- CdBiO2F [P21/m, #11]: HSE06+D3 calculated smallest direct gap 3.976 eV
- HfGa2F8 [C2/m]: DFT (PBEsol) bulk modulus 50 GPa
- CoNi2Ga [P4/mmm, #123], biaxially strained by -1% in the (001) plane: TM volume 11.1 Å³ per atom
- AgCu2Al4 [R-3m, #166], at 2 gigapascals: DFT (PBEsol) volume 14.5 Å³ per atom